[r²SCAN] FrAmO2(NO3)3 [R-3c]: average net Bader charge per Fr atom = 0.96 e, average net Bader charge per Am atom = 2.59 e, average net Bader charge per N atom = 0.89 e, average net Bader charge per O atom = -0.56 e
[r²SCAN] FeSbS [Pbca]: minimum Fe–S interatomic distance = 2.18 Å, minimum Sb–S interatomic distance = 2.56 Å